{"compound": "YCu2C2", "space_group": "I4/mmm", "method": "r2SCAN", "mass density [g/cm³]": 5.61, "energy above the convex hull of competing phases [meV/atom]": 372, "cohesive energy per atom [eV atom⁻¹]": 5.30, "density of states at the Fermi energy [per eV per atom]": 0.42}